{"formula": "Ca2PbSnSi2O10", "sg": "P21", "xc": "DFT-r2SCAN", "ρ_calc [g/cm^3]": 4.83, "decomposition energy (negative if stable) [meV/atom]": 75, "cohesive energy E_c [eV per atom]": 5.50}
{"formula": "MgTi2O2(AsO4)2", "sg": "P21/c, monoclinic", "xc": "r2SCAN+rVV10", "ρ_calc [g/cm^3]": 3.87, "decomposition energy (negative if stable) [meV/atom]": 38, "cohesive energy E_c [eV per atom]": 5.48}
{"formula": "Na2Hf5Sn2B8", "sg": "P-3m1, trigonal", "xc": "DFT-r2SCAN", "ρ_calc [g/cm^3]": 8.80, "decomposition energy (negative if stable) [meV/atom]": 65, "cohesive energy E_c [eV per atom]": 6.08, "N(E_F) [per eV per atom]": 0.17}
{"formula": "CuHgZnScTe4", "sg": "I-4", "xc": "DFT-r2SCAN", "ρ_calc [g/cm^3]": 5.90, "decomposition energy (negative if stable) [meV/atom]": 94, "cohesive energy E_c [eV per atom]": 2.93}
{"formula": "GaAl2N3", "sg": "Cc", "xc": "DFT-r2SCAN", "ρ_calc [g/cm^3]": 4.27, "decomposition energy (negative if stable) [meV/atom]": 17, "cohesive energy E_c [eV per atom]": 5.35}
{"formula": "Th8C7O", "sg": "Fm-3m, cubic", "xc": "DFT-r2SCAN", "ρ_calc [g/cm^3]": 10.68, "cohesive energy E_c [eV per atom]": 7.26, "N(E_F) [per eV per atom]": 0.406}
{"formula": "LiLaO2", "sg": "P21/c, monoclinic", "xc": "DFT-r2SCAN", "ρ_calc [g/cm^3]": 5.64, "decomposition energy (negative if stable) [meV/atom]": 10, "cohesive energy E_c [eV per atom]": 5.83}
{"formula": "Bi3AsTe3", "sg": "Pm, monoclinic", "xc": "r2SCAN+rVV10", "ρ_calc [g/cm^3]": 7.64, "cohesive energy E_c [eV per atom]": 2.74}
{"formula": "ScTi10Pt2B18", "sg": "Cmmm, orthorhombic", "xc": "DFT-r2SCAN", "ρ_calc [g/cm^3]": 6.20, "decomposition energy (negative if stable) [meV/atom]": 19, "cohesive energy E_c [eV per atom]": 6.71, "N(E_F) [per eV per atom]": 0.15}
{"formula": "MgIn2SiP4", "sg": "I-42m, tetragonal", "xc": "r2SCAN+rVV10", "ρ_calc [g/cm^3]": 3.66, "decomposition energy (negative if stable) [meV/atom]": 6, "cohesive energy E_c [eV per atom]": 3.69}
{"formula": "Ni3CuGa6", "sg": "P3m1", "xc": "DFT-r2SCAN", "ρ_calc [g/cm^3]": 7.90, "decomposition energy (negative if stable) [meV/atom]": -4, "cohesive energy E_c [eV per atom]": 3.83, "N(E_F) [per eV per atom]": 0.23}
{"formula": "NaIr3GaAl2", "sg": "P4/nmm, tetragonal", "xc": "r2SCAN+rVV10", "ρ_calc [g/cm^3]": 10.71, "decomposition energy (negative if stable) [meV/atom]": 66, "cohesive energy E_c [eV per atom]": 5.57, "N(E_F) [per eV per atom]": 0.29}